formula	case	method	remark	result
In-Zn-O in the amorphous phase (In:Zn at. ratio 1:5)	Zn atom (with a share of the trapped electrons; neighbours O at 2.00, 2.04 and 2.07 Å; nearest metal Zn at 2.82 Å; 1.68 Å from the defect) at an O vacancy (charge 0; the missing O was bonded to 4 Zn; nearest metals Zn at 1.7 Å, Zn at 1.8 Å, Zn at 1.9 Å, Zn at 2.1 Å and Zn at 3.2 Å)	r2SCAN	not checked against measurements; a learned potential made the glass; it may ionize in a larger cell; with the core hole its sign may differ	initial-state Zn 1s core-level shift (CLS) from the mean Zn binding energy in the defect-free film 0.83 eV; initial-state chemical shift of the Zn 1s XPS binding energy from the same atom's defect-free value 0.89 eV
Ga-Zn-O in the amorphous phase (Ga:Zn at. ratio 1:5)	Zn atom (bonded to 4 O; 2.43 Å from the defect) at interstitial H (charge -1; as a hydroxyl; nearest metals Zn at 2.4 Å, Zn at 2.6 Å, Zn at 2.7 Å, Zn at 2.7 Å and Zn at 2.7 Å)	r2SCAN	not checked against measurements; a learned potential made the glass; metals trap two of the electrons, and in HSE06 such forms are almost never as stable as charge +1; includes a lasting rearrangement of the glass; without the cell's charged background, about 0.2 eV higher per unit of positive charge; with the core hole its sign may differ	initial-state Zn 1s core-level shift (CLS) from the mean Zn binding energy in the defect-free film -0.06 eV; initial-state chemical shift of the Zn 1s XPS binding energy from the same atom's defect-free value -0.49 eV
a-InGaZnO (In:Ga:Zn = 2:1:2)	Zn atom (bonded to 4 O; 3.50 Å from the defect) at interstitial H (charge -1; as H on metal; nearest metals Zn at 1.7 Å, Zn at 1.7 Å, In at 3.2 Å, In at 3.2 Å and Zn at 3.5 Å)	r2SCAN	not checked against measurements; a learned potential made the glass; usually not the lowest form at this charge; without the cell's charged background, about 0.2 eV higher per unit of positive charge; with the core hole its sign may differ	initial-state Zn 1s core-level shift (CLS) from the mean Zn binding energy in the defect-free film 0.14 eV; initial-state chemical shift of the Zn 1s XPS binding energy from the same atom's defect-free value -0.04 eV
a-InGaZnO (In:Ga:Zn = 1:4:1)	Zn atom (bonded to 3 O and 1 H; to 5 O without the defect; 1.71 Å from the defect) at an O vacancy holding two H (charge +2; as one H on metal and a hydroxyl; the missing O was bonded to 1 In, 1 Ga and 2 Zn; nearest metals Zn at 1.9 Å, Zn at 2.0 Å, Ga at 2.2 Å, In at 2.4 Å and Ga at 3.5 Å)	r2SCAN	not checked against measurements; a learned potential made the glass; the structure isn't a minimum in HSE06; without the cell's charged background, about 0.2 eV higher per unit of positive charge; with the core hole its sign may differ	initial-state Zn 1s core-level shift (CLS) from the mean Zn binding energy in the defect-free film 0.86 eV; initial-state chemical shift of the Zn 1s XPS binding energy from the same atom's defect-free value 0.58 eV
In-Zn-O in the amorphous phase (In:Zn at. ratio 1:3)	Zn atom (bonded to 4 O; 3.94 Å from the defect) at an O vacancy (charge +2; the missing O was bonded to 1 In and 3 Zn; nearest metals Zn at 2.4 Å, In at 2.4 Å, Zn at 2.5 Å, Zn at 2.7 Å and Zn at 2.9 Å)	r2SCAN	not checked against measurements; a learned potential made the glass; without the cell's charged background, about 0.2 eV higher per unit of positive charge; with the core hole its sign may differ	initial-state Zn 1s core-level shift (CLS) from the mean Zn binding energy in the defect-free film 0.71 eV; initial-state chemical shift of the Zn 1s XPS binding energy from the same atom's defect-free value 0.18 eV
amorphous In-Ga-Zn oxide (In:Ga:Zn = 2:1:3)	Zn atom (bonded to 4 O; 2.70 Å from the defect) at an O vacancy with one H 3.6 Å away (charge -1; as H on metal; the missing O was bonded to 1 In, 2 Ga and 1 Zn; the metals nearest to the vacant site are Ga at 1.3 Å, In at 1.7 Å, Zn at 2.7 Å, Ga at 3.1 Å and Zn at 3.3 Å)	r2SCAN	not checked against measurements; a learned potential made the glass; metals trap two of the electrons, and in HSE06 such forms are almost never as stable as charge +1; without the cell's charged background, about 0.2 eV higher per unit of positive charge; with the core hole its sign may differ	initial-state Zn 1s core-level shift (CLS) from the mean Zn binding energy in the defect-free film 0.08 eV; initial-state chemical shift of the Zn 1s XPS binding energy from the same atom's defect-free value 0.27 eV
In-Zn-O in the amorphous phase (In:Zn at. ratio 5:1)	Zn atom (bonded to 5 O; 3.38 Å from the defect) at an O vacancy holding one H (charge +1; as H on metal; the missing O was bonded to 4 In; nearest metals In at 2.0 Å, In at 2.3 Å, In at 2.5 Å, In at 2.9 Å and Zn at 3.4 Å)	r2SCAN	not checked against measurements; a learned potential made the glass; without the cell's charged background, about 0.2 eV higher per unit of positive charge; with the core hole its sign may differ	initial-state Zn 1s core-level shift (CLS) from the mean Zn binding energy in the defect-free film -0.36 eV; initial-state chemical shift of the Zn 1s XPS binding energy from the same atom's defect-free value 0.21 eV
amorphous Ga-Zn oxide (Ga:Zn = 1:1)	Zn atom (neighbours O at 1.93, 1.93 and 2.06 Å; H at 1.74 Å; nearest metal Zn at 2.76 Å; 1.74 Å from the defect) at interstitial H (charge -1; as H on metal; nearest metals Zn at 1.7 Å, Zn at 1.8 Å, Zn at 2.3 Å, Zn at 2.4 Å and Zn at 2.7 Å)	r2SCAN	not checked against measurements; a learned potential made the glass; usually not the lowest form at this charge; includes a lasting rearrangement of the glass; without the cell's charged background, about 0.2 eV higher per unit of positive charge; with the core hole its sign may differ	initial-state Zn 1s core-level shift (CLS) from the mean Zn binding energy in the defect-free film 0.35 eV; initial-state chemical shift of the Zn 1s XPS binding energy from the same atom's defect-free value 0.10 eV
Ga-Zn-O in the amorphous phase (Ga:Zn at. ratio 5:1)	Zn atom (neighbours O at 1.93, 2.04, 2.07, 2.22, 2.40 and 2.41 Å; nearest metal Ga at 2.98 Å), defect-free, quenched sample 3	r2SCAN	not checked against measurements; a learned potential made the glass	initial-state Zn 1s core-level shift (CLS) from the mean Zn binding energy in the defect-free film 0.08 eV
Ga-Zn-O in the amorphous phase (Ga:Zn at. ratio 2:1)	Zn atom (bonded to 4 O; 3.28 Å from the defect) at interstitial H (charge -1; as H on metal; nearest metals Ga at 1.6 Å, Zn at 2.1 Å, Ga at 2.3 Å, Ga at 2.9 Å and Ga at 3.1 Å)	r2SCAN	not checked against measurements; a learned potential made the glass; usually not the lowest form at this charge; includes a lasting rearrangement of the glass; without the cell's charged background, about 0.2 eV higher per unit of positive charge; with the core hole its sign may differ	initial-state Zn 1s core-level shift (CLS) from the mean Zn binding energy in the defect-free film -0.33 eV; initial-state chemical shift of the Zn 1s XPS binding energy from the same atom's defect-free value 0.26 eV
In-Zn-O in the amorphous phase (In:Zn at. ratio 1:1)	Zn atom (bonded to 3 O and 1 H; to 4 O without the defect; 1.65 Å from the defect) at interstitial H (charge -1; as H on metal; nearest metals Zn at 1.6 Å, Zn at 1.7 Å, In at 3.3 Å, Zn at 3.5 Å and In at 3.6 Å)	r2SCAN	not checked against measurements; a learned potential made the glass; usually not the lowest form at this charge; without the cell's charged background, about 0.2 eV higher per unit of positive charge; with the core hole its sign may differ	initial-state Zn 1s core-level shift (CLS) from the mean Zn binding energy in the defect-free film 0.47 eV; initial-state chemical shift of the Zn 1s XPS binding energy from the same atom's defect-free value 0.35 eV
Ga-Zn-O in the amorphous phase (Ga:Zn at. ratio 1:2)	Zn atom (bonded to 4 O; 3.86 Å from the defect) at interstitial H (charge +1; as a hydroxyl; nearest metals Zn at 2.4 Å, Ga at 2.4 Å, Zn at 2.5 Å, Zn at 2.7 Å and Ga at 2.9 Å)	r2SCAN	not checked against measurements; a learned potential made the glass; without the cell's charged background, about 0.2 eV higher per unit of positive charge; with the core hole its sign may differ	initial-state Zn 1s core-level shift (CLS) from the mean Zn binding energy in the defect-free film 0.19 eV; initial-state chemical shift of the Zn 1s XPS binding energy from the same atom's defect-free value -0.14 eV